* ordered Sn0.0625Ge0.0625Si0.875 [P-42m], neutral Li in an interstitial position, 32-atom cell: PBEsol calculated gap between filled and empty levels 0.000 eV
* H2MnO2 [C2/m], Cu substituting for Mn, 1 in 6: HSE06 calculated gap between filled and empty levels 1.396 eV, net spin moment of the cell 4 μB, largest spin moment on one atom 4.599 μB